Compound; Case; Functional; Remark; Arrhenius activation energy of the reaction from the adsorbed state (250 °C) [eV]; Log10 of the rate constant of the reaction from the adsorbed state in s⁻¹ (250 °C); Log10 of the reverse rate constant in s⁻¹ (250 °C); Log10 of the reaction probability per collision (250 °C)
amorphous SiO2 with 4.1 OH per nm²; reaction O-H* + Ta(NMe2)5 → O-Ta(NMe2)4* + HNMe2 (Ta(NMe2)5 = pentakis(dimethylamido)tantalum), 1.45 nm² cell, gas at 10 Pa; transition-state theory on HSE06-D3(BJ)//r²SCAN+rVV10; "r2SCAN+rVV10 missed its lab check on sticking probabilities; a lower path may exist; one patch of a glass that a learned potential made; the slab has a lower form"; 0.00; 12.8; 10.0; 0.0